{"compound": "Ga₂SeS", "space_group": "#187", "system": "-1.5% isotropic strain within the (0001) plane", "method": "PET-OMat-S+D3(BJ) (machine-learned potential)", "lowest optical-branch frequency at the BZ center (negative for an imaginary mode) [cm-1]": 21.23}
{"compound": "TiTaCo₂Si₂", "space_group": "#11", "method": "PET-OMat-S (machine-learned potential)", "lowest optical-branch frequency at the BZ center (negative for an imaginary mode) [cm-1]": 105.9}
{"compound": "CoNiAl₂", "space_group": "#123", "system": "at p = 6 GPa", "method": "EAM (force field)", "lowest optical-branch frequency at the BZ center (negative for an imaginary mode) [cm-1]": 183.8}
{"compound": "ScBiO2S", "space_group": "I4mm", "system": "on the lattice of ScBiO2Se", "method": "DFT (PBEsol)", "lowest optical-branch frequency at the BZ center (negative for an imaginary mode) [cm-1]": -67.41}
{"compound": "hexagonal close-packed Os", "method": "DFT-LDA", "lowest optical-branch frequency at the BZ center (negative for an imaginary mode) [cm-1]": 171.5}
{"compound": "gray tin (Sn)", "system": "uniaxially strained by -1.6% along [001]", "method": "GFN1-xTB (tight binding)", "lowest optical-branch frequency at the BZ center (negative for an imaginary mode) [cm-1]": 212.8}
{"compound": "ferroelectric LiTaO3", "space_group": "R3c", "method": "SevenNet-l3i5+D3(BJ) (machine-learned potential)", "lowest optical-branch frequency at the BZ center (negative for an imaginary mode) [cm-1]": 134.1}
{"compound": "NaCdSb", "space_group": "#62", "system": "+1.6% isotropic strain within the (001) plane", "method": "MACE-MPA-0 (machine-learned potential)", "lowest optical-branch frequency at the BZ center (negative for an imaginary mode) [cm-1]": 36.52}